EAM (force field) predicts that a (11-20)-oriented surface of Al3Co4Ni in R3m, No. 160 (3.9 Å thick film) has a surface energy of 2.88 J/m².
LAK gives HfGeO4 in Cmmm a calculated smallest direct gap of 2.553 eV.
PBEsol gives a substitutional hafnium impurity at the titanium site (Hf_Ti) in Al4ScTi2 in I4/mmm, No. 139 (1/8 substitution) a substitution energy of 0.30 eV.
vdW-DF-cx predicts that the (100) surface of Ti2WSi2 in P4/mbm (9.7 Å film) (remark: doubtful: it includes the strain energy of another functional's geometry) has a surface energy of 2.99 J/m².
mBEEF predicts that B6Nb7S in C2, No. 5 (middle dopant pair) (remark: doubtful: it includes the strain energy of another functional's geometry) has an interaction energy of the pair (negative for attraction) of 0.412 eV.
r2SCAN gives a (010) film of Au5Cu (about 8 Å thick ({11-20} on the underlying hexagonal axes)) a density of states within about 0.2 eV of the Fermi level of 0.310 states/eV per atom.
MACE-MPA-0 (machine-learned potential) gives Li2Rb2STe3Zn2 in C2, No. 5 a bulk modulus of 19 GPa.
HISS gives a (10-10)-oriented surface of Cu4Ge2Ti3 in P-62m, No. 189 (10.6 Å thick film) (remark: doubtful: it includes the strain energy of another functional's geometry) a surface energy of 2.13 J/m².
HSE06 gives a neutral Cu vacancy in Au2Cu2Sn in P4/mbm (30-atom cell) a density of states within about 0.4 eV of the Fermi level of 0.233 states/eV per atom.
AM05 gives a neutral vacant palladium site (Va_Pd) in CoPd2Ti3 in P4/mmm, No. 123 (24-atom supercell) a density of states within about 0.4 eV of the Fermi level of 1.296 states/eV per atom, a spin polarisation near the Fermi level of 0.44 % and a largest spin moment on one atom of 0.099 μB.
PBEsol gives a (10-10)-oriented surface of Co5Ir in P-62m, No. 189 (7.5 Å thick film) a work function of 4.55 eV.
MS-PBEl predicts that iridium trioxide in R-3c, No. 167 (remark: doubtful: it includes the strain energy of another functional's geometry) has a formation energy of -0.34 eV per atom.
r2SCAN50 predicts that a substitutional arsenic impurity at the sulfur site (As_S) in Ba2H2S in P-3m1, No. 164 (1/6 substitution) (remark: doubtful: the run may have ended in a false, metastable or unconverged electronic or spin state) has a calculated widest gap near the Fermi level of 3.369 eV and a calculated gap between filled and empty levels of 3.369 eV.
PBEsol predicts that a neutral interstitial hydrogen atom (H_i) in Co5Pt7 in Cm, No. 8 (Pt-rich environment, 36 atoms per supercell) has a formation energy of 0.30 eV.
HSE06 predicts that AgInSe2O8 in C2/m has a lattice constant a of 8.635 Å, a lattice constant b of 5.601 Å and a lattice constant c of 7.751 Å.
optPBE-vdW gives Y8Ge3PS4 in R-3m a density of states within about 0.4 eV of the Fermi level of 0.218 states/eV per atom.
r2SCAN+rVV10 gives a neutral vacant germanium site (Va_Ge) (site 4 of 8) in Ge8S3Se4Te in Pm, No. 6 (32-atom supercell, elemental reference states) a formation energy of 0.94 eV.
PBEsol gives a neutral vacant germanium site (Va_Ge) in AgAl4Ge2La in R-3m, No. 166 (32-atom supercell, elemental reference states) a formation energy of 1.84 eV.
r2SCAN+SOC predicts that Lu2Pt in Pnma has a density of states within about 0.4 eV of the Fermi level of 0.812 states/eV per atom.
r2SCAN+SOC predicts that the (11-20) surface of BaSrZn2SiSn in P3m1 (8.9 Å film) (remark: doubtful: it includes the strain energy of another functional's geometry) has a surface energy of 0.79 J/m².
PBEsol predicts that a neutral palladium-on-strontium antisite defect (Pd_Sr) in InPdSr in P31m, No. 157 (27-atom supercell) has a density of states within about 0.4 eV of the Fermi level of 0.505 states/eV per atom.
HSEsol gives a substitutional bromine impurity at the selenium site (Br_Se) (next to 1 Nb and 2 Se) in a sheet of NbSe5 (1/30 substitution) a work function of 4.32 eV.
r2SCAN+rVV10 predicts that a (110)-oriented surface of CrO4Pd in I41md, No. 109 (6.7 Å thick film) has a largest spin moment on one atom of 1.699 μB.
PBEsol gives Al5Co2 in P63/mmc, No. 194 a formation energy of -0.47 eV per atom. Measurements on it find a formation enthalpy of -70 kcal/mol (298 K).
r2SCAN predicts that a (110)-oriented surface of BaKSb in F-43m, No. 216 (14.4 Å thick film) has an electron affinity of 1.99 eV.
HSE06 gives MgPbSSe in P-6m2, No. 187 a calculated widest gap near the Fermi level of 1.173 eV and a calculated gap between filled and empty levels of 1.173 eV.
EAM (force field) predicts that a (11-20)-oriented surface of CoCu2Ni in P3m1, No. 156 (7.4 Å thick film) has a surface energy of 1.91 J/m².
HSE06 gives a (001)-oriented surface of LiO3Ru in P21/m, No. 11 (14.2 Å thick film) a work function of 6.36 eV.
LDA gives AgAlHg2S4 in I-42m, No. 121 a calculated widest gap near the Fermi level of 0.389 eV and a calculated gap between filled and empty levels of 0.389 eV.
HSE06+D3 predicts that SSe3Sn2 in P-1, No. 2 has a calculated smallest direct gap of 1.371 eV.
r2SCAN gives CsVAs2S7 in C2 a formation energy of -0.60 eV per atom.
HSE06 gives a substitutional gallium impurity at the silicon site (Ga_Si) (site 1 of 4) in HfSi4TiW2 in Pm, No. 6 (1/16 substitution) a density of states within about 0.4 eV of the Fermi level of 0.319 states/eV per atom.